DFT results

Compound; Space group; Case; Functional; Remark; Result; observed
Mn2Cd2AsPI2; P3m1; 2 + 2 superlattice; PBEsol; doubtful: differences from other cells or methods may come from unequal k-meshes, smearings or other settings; total magnetic moment per atom 1.05 μB/atom; -
Co₂Ni₂CuPd; P3m1; 1/1 superlattice; PET-OMat-S (machine-learned potential); -; average volume per atom 11.9 Å³ per atom; -
Pb₄GeCSn₂; P-4m2; 3/3 superlattice; PET-OMAD-S (machine-learned potential); -; ΔEf 0.66 eV per atom; -
Bi₂AlRuO₆; R3; 2/2 superlattice; r2SCAN; doubtful: the gap is so narrow that the bands may be crossed or inverted; calculated bandgap 0.02 eV; -
Ni₇Sn₄; P-6m2; -; PBEsol; -; electronic DOS in a window of about ±0.4 eV centered on the Fermi energy 0.598 states/eV per atom; -
VSnS₄; P2/m; -; LDA; -; total magnetic moment per atom 0.08 μB/atom; -
zinc aluminum sulfide; -; 2D form, two monolayers stacked with a 180° twist, sulfur above sulfur; PBE+D3(BJ); -; "a 3.627 Å; average nearest-neighbor distance 2.277 Å; vertical height h between the lowest and highest atoms 21.46 Å; center-to-center interlayer distance 12.44 Å"; -
indium(II) selenide; -; 2D form, bilayer, 180° twist, Se above a hollow site; HSEsol; -; E_vac − E_CBM 4.46 eV; -
In₃GaAl₂As₆; P-4m2; -; MACE-MPA-0 (machine-learned potential); -; "G_VRH 25.57 GPa; Young's modulus E in the Hill approximation 67.27 GPa; C11 103.4 GPa; C12 25.87 GPa; C13 51.74 GPa; C33 82.01 GPa"; -
Mg₂ZnCdTe₄; P-4m2; 1/1 superlattice; PBE; -; electron band mass 0.13 m0; -
anatase (titanium(IV) oxide); -; -; PBEsol; -; "G_VRH 57.89 GPa; Young's modulus E in the Hill approximation 157.8 GPa; C11 356.6 GPa; C12 155.9 GPa; C13 149.8 GPa; C33 194.5 GPa"; TiO2 (rutile, P42/mnm): shear modulus = 110 GPa (298 K), Young's modulus = 290 GPa
SnBiSbTe₄; -; 2D form, double layer, interlayer rotation 180°, Te at the Sb top site; PBEsol; -; E_vac − E_CBM 4.41 eV; -